* cubic Ca2Ta2O7 (Fd-3m), ion: Cu, by: interstitial, directions: 1: HSE06 (on a learned potential's structures, which DFT didn't relax again where its forces were small, with any size correction from that potential's own relaxations, and in HSEsol's lattice) HSE06 migration barrier of interstitial Cu along the lowest-energy path 1.99 eV
* rhombohedral Ni2FeTaO6 (R3), ion: Cu, by: interstitial, directions: 1: HSE06 (on a learned potential's structures, which DFT didn't relax again where its forces were small, with any size correction from that potential's own relaxations, and in HSE06's lattice) (remark: here with no correction for the supercell's size) HSE06 migration barrier of interstitial Cu along the lowest-energy path 1.05 eV
* AlCrV2O6 (Ibca): HSE06 (on a learned potential's structures, which DFT didn't relax again where its forces were small, with any size correction from that potential's own relaxations, and in HSE06's lattice) HSE06 migration barrier of interstitial Cu along the lowest-energy path 1.11 eV
* cubic Y4Hf3N8 (P4_132), ion: Cu, by: interstitial, directions: 1: HSE06 (on a learned potential's structures, which DFT didn't relax again where its forces were small, with any size correction from that potential's own relaxations, and in HSE06's lattice) HSE06 migration barrier of interstitial Cu along the lowest-energy path 3.83 eV
* triclinic Mg9Ni6Ga4O21 (P-1), ion: Cu, by: interstitial, directions: 1: HSE06 (on a learned potential's structures, which DFT didn't relax again where its forces were small, with any size correction from that potential's own relaxations, and in HSE06's lattice) HSE06 migration barrier of interstitial Cu along the lowest-energy path 5.03 eV
* cubic Ge3N4 (I-43d), ion: Cu, by: interstitial, directions: 1: HSE06 (on a learned potential's structures, which DFT didn't relax again where its forces were small, with any size correction from that potential's own relaxations, and in HSE06's lattice) HSE06 migration barrier of interstitial Cu along the lowest-energy path 0.26 eV
* triclinic MgMoO3 (P-1), ion: Cu, by: interstitial, directions: 1: a search for hops corrected in HSE06 (with a learned potential, which alone relaxed some or all structures) (remark: here with no correction for the supercell's size) HSE06 migration barrier of interstitial Cu along the lowest-energy path 0.69 eV
* MgTa2O6 (P42/mnm), ion: Cu, by: interstitial, directions: 1: HSE06 (on a learned potential's structures, which DFT didn't relax again where its forces were small, with any size correction from that potential's own relaxations, and in HSE06's lattice) HSE06 migration barrier of interstitial Cu along the lowest-energy path 0.48 eV
* hexagonal LuGaO3 (P6_3cm): a search for hops corrected in HSE06 (with a learned potential, which alone relaxed some or all structures) HSE06 migration barrier of interstitial Cu along the lowest-energy path 0.49 eV
* trigonal Ca9Sc2O12 (P-3m1), ion: Cu, by: interstitial, directions: 1: HSE06 (on a learned potential's structures, which DFT didn't relax again where its forces were small, with any size correction from that potential's own relaxations, and in HSE06's lattice) HSE06 migration barrier of interstitial Cu along the lowest-energy path 3.10 eV
* NiSnO3 (R3c), ion: Cu, by: interstitial, directions: 1: HSE06 (on a learned potential's structures, which DFT didn't relax again where its forces were small, with any size correction from that potential's own relaxations, and in HSE06's lattice) HSE06 migration barrier of interstitial Cu along the lowest-energy path 1.36 eV
* monoclinic Mg6Hf9N16 (C2/m): HSE06 (on a learned potential's structures, which DFT didn't relax again where its forces were small, with any size correction from that potential's own relaxations, and in HSE06's lattice) (remark: here with no correction for the supercell's size) HSE06 migration barrier of interstitial Cu along the lowest-energy path 0.61 eV